DFT results

Pb3Se4Sn (space group Pm-3m) / r²SCAN / cell volume per atom 29.0 Å³/atom
AlInN4Y2 (space group P3m1) / PET-OMat-S (machine-learned potential) / cell volume per atom 15.9 Å³/atom